DFT results

formula  symmetry  case  functional  remark  result  measured
ordered ScIn0.5Al0.5O3  R3  -  DFT-PBE  -  hole eff. mass (directional harmonic avg.) 1.671 m₀  -
cubic cadmium(II) sulfide  F-43m  -  DFT (LDA)  -  hole eff. mass (directional harmonic avg.) 0.235 m₀  CdS (phase not stated): hole mass 0.8 m_e (weighted average)
GaAl2BAs4  Pmm2  -  DFT (r2SCAN)  -  hole eff. mass (directional harmonic avg.) 0.221 m₀  -
Ruddlesden-Popper strontium orthotitanate  I4/mmm  at p = 4 GPa  DFT-PBEsol  -  hole eff. mass (directional harmonic avg.) 1.416 m₀  -
Mg3Ge2O7  Cmc21  -  DFT-PBEsol  -  hole eff. mass (directional harmonic avg.) 3.917 m₀  -
chalcopyrite-type LiPN2  -  ε_biax = -1.5% in the (001) plane  DFT (r2SCAN)  -  hole eff. mass (directional harmonic avg.) 1.358 m₀  -
ordered In0.5Ga0.5Se  -  nanosheet  GLLB-SC  -  hole eff. mass (directional harmonic avg.) 3.134 m₀  -
MoSTe  -  sheet  DFT-PBEsol  -  hole eff. mass (directional harmonic avg.) 5.334 m₀  -
SnGe3S2Se2  Pm  +2.4% uniaxial strain along [010], other dimensions held  rev-vdW-DF2  -  hole eff. mass (directional harmonic avg.) 0.665 m₀; energy difference ΔE with respect to the unstrained lattice 3.154 meV per atom; longitudinal stress in uniaxial tension (+) or compression (−) 1.883 GPa  -
BeO  P42/mnm  -  RPBE  -  hole eff. mass (directional harmonic avg.) 1.251 m₀  -
InGa3O6  Cm  -  rSCAN  -  hole eff. mass (directional harmonic avg.) 3.192 m₀  -
silver(I) carbonate  C2/c  -  r2SCAN+D3(BJ)  doubtful  hole eff. mass (directional harmonic avg.) 2.619 m₀  -
Sc3TaO7  C2221  +1% biaxial strain in the (001) plane  revTPSS  doubtful  hole eff. mass (directional harmonic avg.) 1.616 m₀  -
indium gallium aluminum phosphide (InGaAlP3)  P63mc  -  DFT (LDA)  -  hole eff. mass (directional harmonic avg.) 0.270 m₀  -
2H-CuGaO2  P63/mmc  -  DFT (LDA)  doubtful  hole eff. mass (directional harmonic avg.) 3.211 m₀  -
Cs3YBr6  Fm-3m  at 3 GPa  DFT (r2SCAN)  doubtful  hole eff. mass (directional harmonic avg.) 2.258 m₀  -
Mg4ZnCdO6  Pm  +0.5% biaxial strain in the (001) plane  DFT-PBE  doubtful  hole eff. mass (directional harmonic avg.) 1.601 m₀  -
Li6AsPO8  P23  -  DFT-PBEsol  -  hole eff. mass (directional harmonic avg.) 1.909 m₀  -
hafnium germanate  P4/nbm  -  vdW-DF-cx  doubtful  hole eff. mass (directional harmonic avg.) 3.008 m₀  -
cesium platinum carbide (Cs2PtC2)  P-3m1  ε_biax = -2.25% in the (10-10) plane  DFT (r2SCAN)  doubtful  hole eff. mass (directional harmonic avg.) 0.304 m₀  -
ordered Zr0.25Hf0.75O2  Pm  fixed ZrTi3O8 cell  DFT-PBE  doubtful  hole eff. mass (directional harmonic avg.) 4.088 m₀  -
wurtzite GaP  P63mc  +0.8% uniaxial strain along [11-20]  PW91  -  hole eff. mass (directional harmonic avg.) 0.259 m₀  unstrained GaP (F-43m): hole mass 0.5 m_e (mean value)
titanium orthosilicate  Cc  -  DFT-PBEsol  doubtful  hole eff. mass (directional harmonic avg.) 1.631 m₀  -
barium aluminum hafnium oxide (BaAl2HfO6)  R32  -  RPBE  -  hole eff. mass (directional harmonic avg.) 1.101 m₀  -